Computed values

r²SCAN+D3(BJ) predicts that AgPSe in Pnma, No. 62 has a calculated band gap E_g of 0.00 eV.

PET-OMat-S (machine-learned potential) predicts that Sn2Co2Cu in Pmma, No. 51 (under biaxial strain of +0.8% in the (100) plane) has a V/N of 15.7 Å³ per atom.

mBJ gives NBT (NaBiTi2O6) in R3, No. 146 (under biaxial strain of -1.2% in the (0001) plane) a m_h* (harmonic average over directions) of 2.563 mₑ.

rev-vdW-DF2 predicts that Pt2VS2Se4 in P3m1, No. 156 (FM) has an electronic density of states near the Fermi level (within about 0.4 eV) of 0.393 states/eV per atom, a spin polarization near the Fermi level of 59.72 % and a highest spin moment of any atom of 1.347 Bohr magnetons.